{"formula": "Ag4 Cu3 Pd1", "sg": "#12", "xc": "PBEsol", "volume per atom [Å³/atom]": 14.5}
{"formula": "Hg1 Mg1 S5 Zn3", "sg": "#44", "xc": "HSE06", "formation energy per atom [eV per atom]": -0.91}
{"formula": "Sb3 Sn1", "sg": "#25", "xc": "WC", "electronic density of states near the Fermi level (within about 0.2 eV) [states/eV per atom]": 0.378}
{"formula": "NiPt4Al5", "sg": "P3m1", "case": "on the lattice of NiAg4Al5", "xc": "mBEEF", "electronic density of states near the Fermi level (within about 0.2 eV) [states/eV per atom]": 0.431}
{"formula": "C₂H₈MnN₂O₄Te₂", "sg": "#14", "case": "under 8 GPa pressure", "xc": "LDA+U", "magnetic moment per atom [Bohr magnetons per atom]": 0.26}
{"formula": "Al1 Si1 Ta1", "sg": "#151", "xc": "PET-OMat-S (machine-learned potential)", "elastic stiffness coefficient c44 [GPa]": 60.84, "ν (Hill average)": 0.261, "isotropic aggregate VP [km s⁻¹]": 5.705, "speed of sound (shear waves, polycrystal) [km s⁻¹]": 3.246, "elastic Debye temperature θD [K]": 429.9}
{"formula": "delafossite PtCoO₂", "xc": "LDA", "electronic density of states near the Fermi level (within about 0.2 eV) [states/eV per atom]": 0.141}
{"formula": "Mn2 Pb3 Sn1", "sg": "#42", "case": "(001) in-plane biaxial strain of +2.4%, no out-of-plane cell relaxation", "xc": "PBEsol", "mean nearest-neighbour distance [Å]": 2.901, "shortest Mn nearest-neighbour distance [Å]": 2.832, "d_max from Mn to its first coordination shell [Å]": 2.965}
{"formula": "Co1 Pd7", "sg": "#225", "xc": "EAM (force field)", "isotropic aggregate VP [km s⁻¹]": 4.887, "speed of sound (shear waves, polycrystal) [km s⁻¹]": 2.214, "elastic Debye temperature θD [K]": 305.9}
{"formula": "C1 Cd1 Ni2 Ru1", "sg": "#123", "case": "ε_[100] = +4.5%, uniaxial", "xc": "r2SCAN+rVV10", "electronic density of states near the Fermi level (within about 0.2 eV) [states/eV per atom]": 0.406, "strain energy per atom [meV per atom]": 17.03, "stress along the uniaxial loading direction (positive for tension) [GPa]": 9.812}
{"formula": "MgCr2Pd9", "sg": "I4/mmm", "xc": "r2SCAN", "remark": "not the ground state", "electronic density of states near the Fermi level (within about 0.4 eV) [states/eV per atom]": 1.085, "spin polarization P close to the Fermi level [%]": 33.49, "highest spin moment of any atom [μ_B]": 3.498}
{"formula": "Co2IrNi3Ga2", "sg": "P-4m2", "case": "+1.5% biaxial strain in the (001) plane", "xc": "r2SCAN", "lattice strain perpendicular to the (001) planes [%]": -2.038}